formula & symmetry & theory & remark & energy of mixing ΔE_mix (reference states: Mg4PdPtCu6 and Cd4PdPtCu6, both in space group R-3m) [meV/atom] \\
\hline
Mg3CdPdPtCu6 & R3m & BEEF-vdW & doubtful: it includes the strain energy of another functional's geometry & 0.036 \\